Formula	Symmetry	System	Method	Remark	Result
CeMn₂Ge₂	No. 139	neutral cerium antisite on the manganese site, 25-atom cell	r²SCAN	doubtful	near-Fermi-level density of states (DOS, window half-width ≈ 0.4 eV) 1.052 states/eV per atom; DOS spin polarization near EF -39.41 %; M_tot per cell 19.18 μB; largest local magnetic moment (spin contribution) 2.850 μB
TiTaSi₂	No. 187	neutral missing silicon atom, 36-atom cell, from the pure elements	r2SCAN+D3(BJ)	doubtful: it includes the strain energy of another functional's geometry	E_f 1.7 eV
GeSi3O8	C2	B substituting for Si (site 1 of 2), 1 in 6	LAK	-	M_tot per cell 1 μB; largest local magnetic moment (spin contribution) 0.256 μB
β-Si₃N₄	-	neutral missing nitrogen atom (site 1 of 2), 28-atom cell, Si-rich	PET-OMat-S (machine-learned potential)	-	E_f 2.7 eV